Q: What does r2SCAN give for magnesium zinc sulfide (Mg$_{2}$Zn$_{3}$S$_{5}$) in Imm2, No. 44 (+0.5% axial strain in the [010] direction)?
A: The average volume per atom is 21 Å³/atom.

Q: What does MS0 give for intermetallic Ru$_{3}$Pt$_{2}$Ag in Cm, No. 8?
A: The density of states N(E) averaged over approximately E$_{F}$ ± 0.2 eV is 1.058 states/eV per atom.